| compound | symmetry | case | method | remark | result |
|---|---|---|---|---|---|
| H2S adsorbed on the α-quartz SiO2(0001) surface bearing 9.7 F atoms per nm² | - | 0.70 intact molecules per nm² | ωB97M-V//r2SCAN+rVV10 | not checked against measurements | adsorbate binding energy Eb (more negative = stronger binding) -0.22 eV |
| ZnF on Ir(111) | - | - | RPBE//rev-vdW-DF2 | the same calculation in rev-vdW-DF2 missed its lab check | formation energy w.r.t. Zn(s) + HF(g) + H2(g) -1.03 eV |
| vacant Ga site holding 2 added H near the interface between amorphous SiO2 and the amorphous InGaZnO4 beneath it | - | 2.6 Å from interface 1 on the amorphous InGaZnO4 side | TASK | one site in one model; one charge is only metastable; the glass itself may hold the carrier; includes a wider rearrangement of the stack; the same calculation in HSE06 missed its lab check | 0/-1 CTL referenced to the VBM of amorphous InGaZnO4 -0.40 eV |
| pristine Ru(0001) surface | - | reaction MoCl5 → MoCl4* + Cl* (dissociative adsorption), periodic surface cell, 1.01 nm² | rev-vdW-DF2//r2SCAN+rVV10 | not checked against measurements; its electronic state is in doubt; other bonds change too | energy of reaction, from isolated reactants to product -5.79 eV |
| (0001) face of beta-Si3N4 bearing 6.0 NH2 and 6.0 NH species per square nanometre | - | Si atom (in Cl4Si2; bonded to Cl and Si, and to 2 N of the surface) of the adsorbed product of the step N-H* + N-Si(SiCl3)Cl2* → (N)2Si(SiCl3)Cl* + HCl (earlier: Si2Cl6 binds at N-H and loses Cl as HCl; SiCl3 = trichlorosilyl), θ = 0.67 nm⁻² | PBEsol ΔSCF on r2SCAN+rVV10 geometries | its lab check passed, but had no case like this; the product may have lower forms | Si 2p3/2 XPS binding energy referred to the vacuum level of the surface before adsorption and calibrated to a single measured peak 104.90 eV; Si 2p3/2 core-level shift with respect to the substrate line 0.35 eV |
| adsorbed N monomer on graphene | - | - | rev-vdW-DF2 | the same calculation in r2SCAN+rVV10 missed its lab check on barriers | activation energy for adatom hopping along the easiest direction 0.865 eV |
| cyclo[CH2CH2CH2CHCH] adsorbed on Si-terminated tetragonal MoSi2(112) | - | - | detailed balance with unit sticking on r2SCAN+rVV10//rev-vdW-DF2 | the same calculation in rev-vdW-DF2 missed its lab check on binding energies | base-10 logarithm of the desorption rate constant in s⁻¹ at 200 °C 2.5; base-10 logarithm of the desorption rate constant in s⁻¹ at 300 °C 5.2; base-10 logarithm of the desorption rate constant in s⁻¹ at 400 °C 7.1 |
| cubic NiAl | #221 | [100] tensile test at a constant confining pressure of 8 GPa, other stresses relaxed, stress and strain measured from the hydrostatically compressed state | PBEsol | - | Cauchy stress at 1% tensile strain 1.17 GPa; Cauchy stress at 2.5% tensile strain 2.64 GPa; Cauchy stress at 5% tensile strain 4.65 GPa; Cauchy stress at 7.5% tensile strain 6.27 GPa; Cauchy stress at 10% tensile strain 7.68 GPa; Cauchy stress at 12.5% tensile strain 8.95 GPa |
| gaseous ZrMeF3 | - | name: trifluoro(methyl)zirconium | binary-encounter-Bethe (BEB) theory on Hartree-Fock orbitals with an ωB97M-V threshold | not checked against measurements; Hartree-Fock's electronic state may differ from DFT's | electron-impact ionisation rate coefficient for Maxwellian electrons at kT = 2 eV 8.4e-17 m³/s; electron-impact ionisation rate coefficient for Maxwellian electrons at kT = 3 eV 8.3e-16 m³/s; electron-impact ionisation rate coefficient for Maxwellian electrons at kT = 5 eV 6.8e-15 m³/s; electron-impact ionisation rate coefficient for Maxwellian electrons at kT = 10 eV 4.5e-14 m³/s |
| KHg2 | Imma | r2SCAN structure, axes a < b < c | PBEsol + Boltzmann transport with a constant mean free path | the same calculation in r2SCAN missed its lab check | apparent carrier conc. n_Hall at 295 K (from magnitude of avg. RH) 2.54 ×10²² cm⁻³; Hall mobility per nm of mean free path at 295 K 1.37 cm2/V·s |
| WCl5 adsorbed on Si(100)-(2×1), with one F on each dimer atom | - | coverage 0.85 per nm², intact | r2SCAN+rVV10 | - | min. d(W–F), adsorbate W to surface F 2.32 Å; largest Δd(W-Cl) on adsorption 0.098 Å |
| YAG (Y3Al5O12) | Ia-3d | B on Al's site, on the 24d site with 4 O neighbours at a mean 1.77 Å | DD-RSH-CAM | this charge state isn't settled | B–O nearest-neighbour bond length for charge +4 1.32 Å; off-center displacement of B (charge state +4) 0.65 Å; B–O nearest-neighbour bond length for charge +2 1.40 Å; off-center displacement of B (charge state +2) 0.42 Å; B–O nearest-neighbour bond length for charge +1 1.47 Å; off-center displacement of B (charge state +1) 0.19 Å |
| MgO | Fm-3m | C on Mg's site, charge -2, 2 unpaired electrons, C relaxed off the site, like an interstitial beside a vacancy | HSE06 | - | carbon–oxygen separation for the 4th to 5th nearest O atoms in the combined coordination environment of C and its original site 2.89 Å; C–O stretching force constant for the 4th to 5th nearest O among the neighbors of C and of its initial site 1.5 eV/Å²; C–O distance (6th nearest O among the neighbors of C and of its original site) 3.68 Å; C–O stretching force constant for the 6th nearest O among the neighbors of C and of its initial site -0.1 eV/Å² |
| disordered RuO2 layer on Ru(0001), with 3.8 OH per nm² (a model of ruthenium's native oxide) | - | RuO4 adsorbed, 1.57 nm² cell | transition-state theory on optB88-vdW//r2SCAN+rVV10 | not checked against measurements; a structure isn't fully relaxed; includes a rearrangement of the surface; its electronic state is in doubt; one patch of a glass that a learned potential made | kB T² d ln k_des/dT for molecular desorption at 250 °C 1.73 eV; log10 of the rate coefficient for molecular desorption in s⁻¹ at 150 °C -2.6; log10 of the rate coefficient for molecular desorption in s⁻¹ at 250 °C 1.3; log10 of the rate coefficient for molecular desorption in s⁻¹ at 350 °C 4.0; log10 of the rate coefficient for molecular desorption in s⁻¹ at 450 °C 5.9 |
| the aqueous equilibrium [Hg(H2O)6]²⁺ + NH3 ⇌ [Hg(NH3)(H2O)5]²⁺ + H2O | - | - | PBE0-D3(BJ)/SMD//B3LYP-D4 with no outer waters | the same calculation in ωB97M-V/SMD missed its lab check; the method's mean absolute error on like measurements is 8.8 log units | log10 of the association constant at 25 °C 11.5 |
| bare Mo(110) | - | Mo(CO)6 adsorbed on a full inhibitor layer of pyrrole (bound by pyrrole → C4H4N* + ½ H2; 4.6 per nm²), 1.54 nm² cell | transition-state theory on r2SCAN+rVV10 | not checked against measurements; with estimated vibrations | kB T² d ln k_des/dT for molecular desorption at 250 °C 0.48 eV; log10(A_des / s⁻¹) for molecular desorption at 250 °C 16.4; log10 of the rate coefficient for molecular desorption in s⁻¹ at 150 °C 10.7; log10 of the rate coefficient for molecular desorption in s⁻¹ at 250 °C 11.8; log10 of the rate coefficient for molecular desorption in s⁻¹ at 350 °C 12.5 |